First-principles data

Cu(111) with Mn in a quarter of its top layer
functional: RPBE
remark: the added element's arrangement is assumed
work function: 4.46 eV